| formula | symmetry | method | magnetic moment [Bohr magnetons per atom] |
|---|---|---|---|
| Ra2ScPaO6 | Fm-3m | r2SCAN+rVV10 | 0.0 |